DFT results

Compound	Symmetry	Case	Theory	Shear modulus [GPa]	E-modulus [GPa]
beta-hafnium nitride chloride	-	-	r2SCAN+rVV10	27	71
Eu3B2N4	Immm	-	r²SCAN	43	108
triclinic TiVCl2F4	No. 1	-	r2SCAN+U	26	64
tetragonal RhPdCd2H	No. 123	-	r²SCAN	38	104
orthorhombic WMnB	No. 62	-	r²SCAN	204	502
Tl2SrTa2O7	C2/m	-	r2SCAN+rVV10	40	106
cubic CePt3Cr4O12	No. 204	-	r2SCAN+U	103	268
Li5OCl3	Cmcm	no spin	r²SCAN	23	59
monoclinic LuSbO4	No. 15	-	r²SCAN	86	220
tetragonal cerium tetraboride (CeB4)	No. 127	non-spin-polarized	r²SCAN	176	401
Re3PtB5	P3m1	-	GGA-PBE	126	332
CrAu4	I4/m	-	r²SCAN	37	103